{"compound": "Ag6W3O8(TeO3)4", "space_group": "C2/c", "system": "Te_Ag center, 8f site at (0.11, 0.15, 0.7)", "method": "r2SCAN with HSE06 band edges", "(+/3+) defect level above the top of the valence band [eV]": 1.64, "(+/3+) defect level below the bottom of the conduction band [eV]": 2.25, "(-/+) defect level above the top of the valence band [eV]": 2.05, "(-/+) defect level below the bottom of the conduction band [eV]": 1.84}
{"compound": "HfO2", "space_group": "Pca21", "system": "Al on Hf's site next to Y on Hf's site", "method": "PBE0", "(2-/0) defect level above the top of the valence band [eV]": 1.86}
{"compound": "SrGa2Si2O8", "space_group": "P21/c", "system": "Mg_Ga center, at (0.43, 0.07, 0.73) on a 4e lattice site", "method": "HSE06", "acceptor ionization energy (-/0) [eV]": 1.17, "(-/0) defect level below the bottom of the conduction band [eV]": 4.80}
{"compound": "monoclinic ZrO2", "space_group": "P21/c", "system": "V_Zr–Ge_Zr pair", "method": "r2SCAN", "remark": "the host may rearrange around Ge_Zr–v_Zr(0); the host may rearrange around Ge_Zr–v_Zr(-2)", "(2-/0) defect level above the top of the valence band [eV]": 1.11}
{"compound": "K3(SeO4)F", "space_group": "I4/mcm", "system": "S_O center", "method": "r2SCAN with HSE06 band edges", "remark": "further charges may be stable", "(+/2+) defect level above the top of the valence band [eV]": 1.12, "(+/2+) defect level below the bottom of the conduction band [eV]": 5.09, "(0/+) defect level above the top of the valence band [eV]": 1.22, "donor ionization energy (0/+) [eV]": 5.00}
{"compound": "ZnAu2F8", "space_group": "P21/c", "system": "O_F center, at (0.07, 0.1, 0.19) on a 4e lattice site", "method": "HSE06", "remark": "further charges may be stable", "acceptor ionization energy (-/0) [eV]": 3.43, "(-/0) defect level below the bottom of the conduction band [eV]": 0.49}
{"compound": "celestine (SrSO4)", "space_group": "Pnma", "system": "Tm_Sr center", "method": "r2SCAN with HSE06 band edges", "remark": "4f levels left out", "(-/+) defect level above the top of the valence band [eV]": 4.99, "(-/+) defect level below the bottom of the conduction band [eV]": 3.11, "(3-/-) defect level above the top of the valence band [eV]": 6.12, "(3-/-) defect level below the bottom of the conduction band [eV]": 1.97}
{"compound": "alpha-AgGaO2", "space_group": "R-3m", "system": "C_O center", "method": "HSE06", "remark": "further charges may be stable", "acceptor ionization energy (-/0) [eV]": 1.65, "(-/0) defect level below the bottom of the conduction band [eV]": 0.37}
{"compound": "tetragonal double perovskite Sr2GaSbO6", "system": "Ho_Sr center", "method": "HSE06", "remark": "4f levels left out", "(0/+) defect level above the top of the valence band [eV]": 3.22, "donor ionization energy (0/+) [eV]": 0.01}
{"compound": "bixbyite In2O3", "space_group": "Ia-3", "system": "Hf_In–C_O pair", "method": "PBE0", "remark": "C_O–Hf_In(+2) has rearranged away from the named sites", "(0/2+) defect level above the top of the valence band [eV]": 2.88}
{"compound": "beta-Zn2P2O7", "space_group": "C2/m", "system": "N on O's site, site 2c at 0 0 0.5", "method": "HSE06", "(0/+) defect level above the top of the valence band [eV]": 0.10, "donor ionization energy (0/+) [eV]": 5.83, "acceptor ionization energy (-/0) [eV]": 1.67, "(-/0) defect level below the bottom of the conduction band [eV]": 4.26}
{"compound": "Ag2TeO3", "space_group": "P21/c", "system": "Ag vacancy, site 4e at 0.26 0.75 0.89", "method": "HSE06", "remark": "further charges may be stable", "acceptor ionization energy (-/0) [eV]": 0.31, "(-/0) defect level below the bottom of the conduction band [eV]": 2.80}
{"compound": "α-Al2O3", "system": "Si_Al center", "method": "r2SCAN", "remark": "some electrons of Si_Al(-2) may be the host's own; some electrons of Si_Al(-3) may be the host's own", "(3-/2-) defect level above the top of the valence band [eV]": 7.28}
{"compound": "LaCuS2", "space_group": "P21/c", "system": "Cl on S's site, site 4e at 0.42 0.12 0.72", "method": "r2SCAN with HSE06 band edges", "remark": "further charges may be stable", "(-/+) defect level above the top of the valence band [eV]": 2.09, "(-/+) defect level below the bottom of the conduction band [eV]": 0.11}
{"compound": "β-TeO3", "system": "Nb_Te center", "method": "HSE06", "(2+/3+) defect level above the top of the valence band [eV]": 0.88, "(2+/3+) defect level below the bottom of the conduction band [eV]": 2.05, "acceptor ionization energy (-/0) [eV]": 1.08, "(-/0) defect level below the bottom of the conduction band [eV]": 1.85}